First-principles data

substitutional boron on an ruthenium site in a-Ru₈₀P₂₀, averaged over sites; r²SCAN (remark: not checked against measurements; a learned potential made the glass; some hops differ from the host atom's; sites were chosen for an easy hop of the host's atom); attractive interaction energy with a neighbouring Ru vacancy (negative if repulsive) 0.04 eV
substitutional beryllium on an ruthenium site in a-Ru₅₀Ta₅₀, averaged over sites; r²SCAN (remark: not checked against measurements; a learned potential made the glass; only 2 sites gave a value; sites were chosen for an easy hop of the host's atom); attractive interaction energy with a neighbouring Ru vacancy (negative if repulsive) -0.54 eV; barrier to jump into a neighbouring Ru vacancy 0.63 eV
substitutional potassium on an ruthenium site in a-Ru₇₀Ta₃₀, averaged over sites; PBEsol on r2SCAN geometries (remark: not checked against measurements; a learned potential made the glass; some hops differ from the host atom's; only 1 site gave a value; sites were chosen for an easy hop of the host's atom); attractive interaction energy with a neighbouring Ru vacancy (negative if repulsive) 2.76 eV
substitutional lanthanum on an ruthenium site in a-Ru₅₀Zr₅₀, averaged over sites; PBEsol on r2SCAN geometries (remark: not checked against measurements; a learned potential made the glass; some hops differ from the host atom's; only 2 sites gave a value; sites were chosen for an easy hop of the host's atom); attractive interaction energy with a neighbouring Ru vacancy (negative if repulsive) 0.48 eV